First-principles data

At the PBEsol level, Co<sub>5</sub>CuTi<sub>6</sub> (Cmmm) ((100)-plane biaxial strain: -1%) shows a calculated band gap of 0.0 eV.

According to MACE-MPA-0+D3(BJ) (machine-learned potential), C<sub>2</sub>H<sub>8</sub>Cl<sub>2</sub>N<sub>4</sub>Te<sub>2</sub>Zn (P-1) has a mean atomic volume of 16 A^3/atom.

According to PBEsol, EuTaS<sub>4</sub> (C2/c) has a DOS spin polarization near E<sub>F</sub> of 83.44 % and a maximum atom-resolved spin moment of 6.275 Bohr magnetons.

According to vdW-DF2, CoNi<sub>7</sub>Si<sub>2</sub>Ge<sub>2</sub> (Pm) has an electronic DOS in a window of about ±0.4 eV centered on the Fermi energy of 0.453 states/eV per atom.

According to r2SCAN, CaInBr<sub>3</sub> (R3m) (constrained to the CaInCl<sub>3</sub> lattice) has a Voigt–Reuss–Hill shear modulus of 10.94 GPa, an isotropic Young's modulus in the Voigt–Reuss–Hill (VRH) scheme of 29.92 GPa, an elastic constant C<sub>11</sub> of 53.93 GPa, an elastic constant C<sub>12</sub> of 28.12 GPa and an elastic constant C<sub>13</sub> of 33.35 GPa.

At the MACE-MPA-0 (machine-learned potential) level, Ba<sub>2</sub>AcLaO<sub>4</sub>I<sub>2</sub> (Pm) (ordered Amm2 structure with 76% unlike-atom pairs) shows a configurational energy relative to the ordered Amm2 structure containing 53% unlike pairs of 7.399 meV per atom.

According to MACE-MPA-0 (machine-learned potential), Ce<sub>2</sub>CuRuSi<sub>2</sub> (P-4m2) has a Voigt–Reuss–Hill shear modulus of 22.18 GPa, an isotropic Young's modulus in the Voigt–Reuss–Hill (VRH) scheme of 59.88 GPa, an elastic constant C<sub>11</sub> of 109.3 GPa, an elastic constant C<sub>12</sub> of 39.65 GPa, an elastic constant C<sub>13</sub> of 47.21 GPa and an elastic constant C<sub>33</sub> of 110.4 GPa.

At the PBEsol level, Al<sub>5</sub>NAs<sub>2</sub>Bi<sub>2</sub> (R3m) shows an electronic DOS in a window of about ±0.2 eV centered on the Fermi energy of 0.217 states/eV per atom.

At the PBEsol level, HgPbZn<sub>2</sub>Te<sub>4</sub> (C2/m) shows a mean atomic volume of 26 A^3/atom.

At the PBEsol level, Ba<sub>4</sub>Co<sub>4</sub>SiGe<sub>3</sub> (I4mm) ((001)-plane biaxial strain: -0.5%) shows an electronic DOS in a window of about ±0.4 eV centered on the Fermi energy of 0.769 states/eV per atom, an E<sub>strained</sub> − E<sub>unstrained</sub> of 0.357 meV per atom and a mean in-plane stress (negative in compression) of -0.418 GPa.

According to PBEsol, MnBi<sub>2</sub>O<sub>6</sub> (P-31m) (remark: not the ground state) has a net spin moment of 0.3 μB/atom.

According to BEEF-vdW, NbO (I-4m2) has an electronic DOS in a window of about ±0.4 eV centered on the Fermi energy of 0.684 states/eV per atom.